First-principles data

## bare (10-10) facet of hexagonal wurtzite ZnO, surface O atom (bonded to 3 Zn, and to B of the adsorbate; 0.1 Å above the adsorbate-free surface's top heavy atom) beside reacted BCl3 (split into BCl2 (on O and Zn) and Cl (on Zn)), coverage 0.75 per nm²
r2SCAN+rVV10 results
remark: other products may be lower
d_min(O–Zn): 2.13 Å
largest bond length d(O–Zn): 2.22 Å
O–B(ads) bond length: 1.33 Å

## C [Fd-3m], S on C's site next to a vacancy of C, net spin 1 μB at charge -1 and 0 μB at charge -2
DD-r2SCAN results
remark: such barriers missed their lab check, and real ones can be far lower
classical thermal barrier for electron capture from the 1D configuration-coordinate model, starting charge state -1: 0.63 eV
nonradiative electron capture barrier in the Marcus approximation, charge state -1 before capture: 0.57 eV

## transition state for the gas-phase protolysis reaction TaCl4I + HI → TaCl3I2 + HCl, singlet path
ωB97X-D3(BJ) results
abs(ν_imag): 601 cm^-1
Hirshfeld partial charge summed over the first reactant's atoms: -0.06 e

## OH-terminated amorphous Al2O3 (7.2 OH nm⁻²), band of the O-H stretch of hydrogen-bonded OH bonded to two Al (the lower in wavenumber of 2 such; one mode per cell), 1.1 nm² cell
rev-vdW-DF2 results
remark: such values missed their lab check in r2SCAN+rVV10; one small patch, and a learned potential made the glass
harmonic vibrational frequency: 3228 cm^-1

## uncovered (111) face of iridium, N atom (bonded to C and W) of intact adsorbed W(NtBu)2(NMe2)2, coverage 0.63 per nm²
r2SCAN ΔSCF on r2SCAN+rVV10 geometries results
remark: not checked against measurements; a charge-transfer final state, so the main line may lie higher
core-level N 1s binding-energy shift (relative to N bonded to C and W in gaseous W(NtBu)2(NMe2)2, after adding the adsorbate-free surface's work function): 0.14 eV
final-state (screening) part of the N 1s shift (relative to N bonded to C and W in gaseous W(NtBu)2(NMe2)2, after adding the adsorbate-free surface's work function): -1.98 eV

## a-La2O3/a-SiO2 interface with a nearby oxygen vacancy, 0.1 Å into the amorphous SiO2 from interface 2, at a site bonded to 2 La + 1 Si
r2SCAN results
remark: one site in one model; a metastable level in HSE06; not converged with the cell's size; the same calculation in HSE06 missed its lab check
(+1/0) charge transition level above the VBM of amorphous La2O3: 1.99 eV

## a 6-layer stack of WS2 in AbA BcB CaC AbA CaC BcB stacking, sites lettered from the bottom, anions in capitals
rev-vdW-DF2 results
remark: not checked against measurements
unit-cell parameter frozen at the single-layer value: 3.170 Å
potential step (top vacuum minus bottom vacuum): -61.0 mV
P_2D (out of plane, positive upward): -0.540 pC/m

## gaseous Co(C15H23Si2)(cod) (C15H23Si2 has SMILES C[Si](C)(C)c1cc([Si](C)(C)C)[c-]2ccccc12), from the crystal with space group P21/c, 4 formula units per primitive cell
r2SCAN on an unrelaxed geometry taken from a crystal results
relative energy of S = 1, referenced to S = 0: 98 kJ mol⁻¹
relative energy of S = 2, referenced to S = 0: 372 kJ mol⁻¹

## HfZrO4 [Pc], W on Hf's site next to a vacancy of Zr, polar orthorhombic phase, Hf and Zr in alternate (001) planes, charge -3, spin 1/2, about C1 symmetry, nucleus: O with 1 W at 1.77 Å and 1 Zr at 2.20 Å, 1.77 Å from the atom with the most spin
DD-PBE0 on HSE06 geometries results
¹⁷O isotropic hyperfine coupling constant: 1.84 MHz
axial component of the ¹⁷O hyperfine tensor, (A∥ − A_iso)/2: -3.09 MHz
¹⁷O quadrupole coupling constant: 1.32 MHz
atomic spin population (Voronoi partitioning): -0.014 electrons

## t-phase HfO2 (P42/nmc) with 6.25% Lu (cation-site basis) and 1.56% compensating O vacancies (O-site basis), clamped to the polar phase's (111) plane at +2% biaxial strain, in its own lowest orientation, one quasi-random Hf30Lu2O63 cell
r2SCAN results
remark: the same calculation in r2SCAN+rVV10 missed its lab check; the tetragonal cell is distorted, and is tetragonal only on average
total energy relative to the ferroelectric orthorhombic (Pca2_1) film: 19.3 meV per formula unit

## a-GaZnO (Ga:Zn = 2:1), Zn atom (bonded to 3 O and 1 H; to 4 O without the defect; 1.65 Å from the defect) at an O vacancy holding one H (charge -1; as H on metal; the missing O was bonded to 2 Ga and 1 Zn; nearest metals Zn at 1.8 Å, Ga at 1.8 Å, Ga at 2.4 Å, Ga at 3.0 Å and Ga at 3.2 Å)
r2SCAN results
remark: not checked against measurements; a learned potential made the glass; it may ionize in a larger cell; metals trap two of the electrons; without the cell's charged background, about 0.2 eV higher per unit of positive charge; with the core hole its sign may differ
initial-state chemical shift of the Zn 1s binding energy from its mean in the defect-free film: 0.40 eV
defect-induced initial-state shift in the Zn 1s binding energy of the same atom: 0.47 eV

## reaction AlH3(N(CH3)3)* → AlH2(N(CH3)3)* + H* on Al-terminated Al3Ti(110) precovered with 17.9 Ti per nm², 1.4 nm² cell
optB88-vdW//rev-vdW-DF2 results
remark: the same calculation in rev-vdW-DF2 missed its lab check on clean surfaces' barriers; the program warned about an electronic state; an adsorbed state may be short-lived; it may split as it lands; the surface itself rearranges
E_a from the adsorbed reactant: 0.03 eV

## rutile titania [P4_2/mnm, no. 136], Cr substituting for Ti, charge 0, spin 1, about C2 symmetry, nucleus: Ti with 6 O at 1.92 to 2.05 Å, 3.52 Å from the atom with the most spin, mean of 4 alike
r2SCAN on HSE06 geometries results
remark: hardly checked against measurements for such a metal; in a test radical the isotropic part was over 25% off the all-electron value
isotropic hyperfine parameter a for ⁴⁷Ti: -0.94 MHz
A_dip(⁴⁷Ti) (A∥ = A_iso + 2A_dip): -0.19 MHz

## zinc-blende ZnS [F-43m, no. 216], Ag substituting for Zn, net spin 2 μB at charge +1 and 1 μB at charge 0
HSE06 results
remark: such values missed their lab check
effective phonon energy ħΩ in charge state +1, along the +1/0 configuration coordinate: 12 meV
structural relaxation energy of the q = 0 state from the atomic positions of the q = +1 state: 0.18 eV
HR factor, q = 0, starting at the q = +1 geometry: 9.2
effective phonon energy ħΩ in charge state 0, along the +1/0 configuration coordinate: 14 meV
photoluminescence linewidth at 0 K for recombination of a conduction-band electron with the defect in charge state +1: 0.16 eV

## amorphous In-Zn oxide (In:Zn = 1:3), Zn atom (with a share of the trapped electrons; neighbours O at 1.97, 2.04 and 2.36 Å; nearest metal Zn at 2.51 Å; 1.59 Å from the defect) at an O vacancy with one H 2.2 Å away (charge -1; as H on metal; the missing O was bonded to 1 In and 3 Zn; the metals nearest to the vacant site are Zn at 1.6 Å, In at 1.9 Å, Zn at 2.1 Å, Zn at 2.2 Å and Zn at 3.2 Å)
r2SCAN results
remark: not checked against measurements; a learned potential made the glass; the structure isn't a minimum in HSE06; it may ionize in a larger cell; metals trap two of the electrons, and in HSE06 such forms are almost never as stable as charge +1; without the cell's charged background, about 0.2 eV higher per unit of positive charge; with the core hole its sign may differ
initial-state chemical shift of the Zn 1s binding energy from its mean in the defect-free film: 1.15 eV
defect-induced initial-state shift in the Zn 1s binding energy of the same atom: 0.27 eV

## product complex of the gas-phase protolysis Al(CH3CH(CH3)O)(CH3)2 + CH3CH2OH → Al(CH3CH2O)(CH3)2 + CH3CH(CH3)OH, singlet
ωB97X-D3(BJ) results
r(Al–O) of the scissile bond: 1.99 Å
Mayer bond order of the Al–O bond broken in the reaction: 0.45
r(H–O) of the scissile bond: 2.29 Å
Mayer bond order of the H–O bond broken in the reaction: 0.03
Al-O internuclear distance for the bond formed in going from reactants to products: 1.75 Å
MBO of the Al–O bond that forms in the reaction: 1.00